Simulation summary

TS of the ligand exchange Ti(CH3)2Cl2(g) + Al(CH3)3(g) → Ti(CH3)3Cl(g) + Al(CH3)2Cl(g), spin multiplicity 1, reaction step 1/2; ωB97X-D3(BJ); Ti-Cl distance (bond that the reaction breaks) 2.26 Å; Ti-Cl Mayer bond order (bond that the reaction breaks) 0.85; Al-C distance (bond that the reaction breaks) 1.98 Å; Al-C Mayer bond order (bond that the reaction breaks) 0.98; Ti-C distance (bond that the reaction forms) 3.38 Å; Ti-C Mayer bond order (bond that the reaction forms) 0.05
vapor-phase ligand metathesis of Ti(CH3)Cl3 with AlH(CH3)2 giving TiH(CH3)Cl2 and Al(CH3)2Cl; ωB97X-D3(BJ); Ti-Cl distance (reacting bond in the first reactant) 2.17 Å; Ti-Cl Mayer bond order (reacting bond in the first reactant) 1.15; Hirshfeld charge on the Ti in the first reactant 0.45 e; Al-H distance (reacting bond in the second reactant) 1.59 Å; Al-H Mayer bond order (reacting bond in the second reactant) 0.94; Hirshfeld charge on the Al in the second reactant 0.55 e
vapor-phase ligand metathesis of TiH(CH3)Cl2 with SiH4 giving TiH2(CH3)Cl and SiH3Cl; ωB97X-D3(BJ); Ti-Cl distance (reacting bond in the first reactant) 2.18 Å; Ti-Cl Mayer bond order (reacting bond in the first reactant) 1.11; Hirshfeld charge on the Ti in the first reactant 0.47 e; Si-H distance (reacting bond in the second reactant) 1.48 Å; Si-H Mayer bond order (reacting bond in the second reactant) 0.96; Hirshfeld charge on the Si in the second reactant 0.29 e
Ti(CH3)Cl3···CH3 pre-reaction complex for gas-phase abstraction leading to Ti(CH3)Cl2 + CH3Cl, doublet spin state; ωB97X-D3(BJ); Ti-Cl distance (bond that the reaction breaks) 2.19 Å; Ti-Cl Mayer bond order (bond that the reaction breaks) 1.13; C-Cl distance (bond that the reaction forms) 3.31 Å; C-Cl Mayer bond order (bond that the reaction forms) 0.00